Calculated properties

With r2SCAN, we obtain for a nitrogen dangling bond with three Ga neighbours plus an added F atom, near the interface of an Al₂O₃ on GaN(0001) stack (in the GaN, 1.3 Å away from interface 2 with Al₂O₃, nitrogen face (0001̄)) (remark: one site in one model; a lower structure may be missing; the passivant doesn't stay bonded at the defect; the defect moves or rebonds away from this site; the same calculation in HSE06 missed its lab check) an energy of the 0/-1 transition level relative to the valence-band edge of GaN of 0.53 eV. Calculations on an O vacancy with added 2 H near the interface of SiO2 on the polar faces of GaN (0.7 Å into the amorphous SiO2 from interface 1, the Ga face, (0001), of GaN against SiO2) with r2SCAN (remark: one site in one model; one charge is only metastable; the passivant doesn't stay bonded at the defect; the same calculation in HSE06 missed its lab check) yield an energy of the +4/+2 transition level relative to the valence-band edge of GaN of -0.04 eV and an energy of the +3/+2 transition level relative to the valence-band edge of GaN of -1.34 eV.